At the revTPSS level, the point defect Ru_Bi (site 2 of 2) in triclinic bismuth tantalate (1 in 4) shows a total spin moment ms of the cell of 3 μB and a maximum atom-resolved spin moment of 2.309 μB.

According to DFT (PBEsol), the point defect Pb_Mn (site 2 of 2) in CrMn3S6 (space group #148) (1 in 9) has an energy of substitution of 3.09 eV.

According to DFT (PBEsol), the (100) surface of PdCuAsO (space group P4/nmm) (3.9 Å film) has an electron work function of 5.18 eV.

According to Stillinger-Weber (force field), ordered Cd0.75Zn0.25Te (space group #121) has a bulk modulus B of 45 GPa.

According to r2SCAN meta-GGA, the Fe5Pd7(100) surface (space group #12) (6.6 Å film) has a net magnetic moment μ of 1.55 μB per atom.

At the rMS-RPBEl level, the BaLi2Mg2Si2(10-10) surface (space group #166) (5.2 Å film) shows an electronic DOS in a window of about ±0.2 eV centered on the Fermi energy of 0.353 states/eV per atom.

According to HSE06 hybrid DFT, the ordered Sc0.6In0.2Ga0.2N(010) surface (space group #44) (9.0 Å film) has a surface energy of 1.04 J/m².

According to BLYP+U, the AlO5Ti2(001) surface (space group #63) (14.5 Å film) has an electronic DOS in a window of about ±0.2 eV centered on the Fermi energy of 0.511 states/eV per atom.

At the DFT-LDA level, MoN2Ti (space group #164) shows an electronic DOS in a window of about ±0.2 eV centered on the Fermi energy of 0.319 states/eV per atom and a mean magnitude of the group velocity on the Fermi surface of 3.279 10⁵ m/s.

At the r2SCAN meta-GGA level, the neutral point defect V_Sn in CoFeSn4 (space group #97) (24-atom cell, from the pure elements) shows a defect formation enthalpy ΔHf of 0.66 eV.

At the rev-vdW-DF2 level, the neutral point defect W_Mo in ordered NbW0.5Mo0.5 (space group #123) (32-atom cell, from the pure elements) (remark: doubtful: it includes the strain energy of another functional's geometry) shows a defect formation enthalpy ΔHf of 0.24 eV.

According to DFT-LDA, Cl2IK3 (space group #164) has a reciprocal of the direction-averaged inverse hole effective mass of 1.245 m0.

According to HSE06 hybrid DFT, V6WMo (space group P4/mmm) has an electronic DOS in a window of about ±0.4 eV centered on the Fermi energy of 1.114 states/eV per atom.

At the HSE06 hybrid DFT level, Hf4Zr2MnZn5 (space group Cm) (remark: doubtful: it includes the strain energy of another functional's geometry) shows a formation energy of -0.11 eV atom⁻¹.

At the r2SCAN meta-GGA level, RaI3Br (space group P1) shows a CBM effective mass of 1.36 m0.

According to MACE-MPA-0 (machine-learned potential), Na3LiMn2Br4Cl4 (space group Pm) has a formation energy of -1.51 eV atom⁻¹.

At the PET-OMAD-S (machine-learned potential) level, CdHg5S3Se3 (space group #8) shows a formation energy of -0.25 eV atom⁻¹.

At the r2SCAN meta-GGA level, the neutral point defect N_i in Sb5Ti11 (space group #5) (32-atom cell) shows an electronic DOS in a window of about ±0.4 eV centered on the Fermi energy of 0.844 states/eV per atom.

At the r2SCAN meta-GGA level, FrNa2P (space group #59) shows a reciprocal of the direction-averaged inverse hole effective mass of 1.214 m0.

In the lab, bulk AlNi2V (Heusler, Fm-3m) shows a band gap of 0 eV (a metal, no gap). According to HSE06 hybrid DFT, the AlNi2V(110) surface (space group #123) (7.5 Å film) has a computed VBM–CBM gap of 0.00 eV.

At the r2SCAN meta-GGA level, the MgPd4Sc2Sn(11-20) surface (space group #166) (4.6 Å film) shows a surface energy of 1.21 J/m².

According to r2SCAN meta-GGA, Ir8V (space group #139) has an electronic DOS in a window of about ±0.2 eV centered on the Fermi energy of 0.813 states/eV per atom.

At the r2SCAN meta-GGA level, Ag10CuPd7 (space group #1) (far pair) shows a closest separation of the Cu atom pair of 4.861 Å.

At the HSE06 hybrid DFT level, the CN4Sc5(001) surface (space group #87) (6.7 Å film) (remark: doubtful: it includes the strain energy of another functional's geometry) shows a surface energy of 1.36 J/m².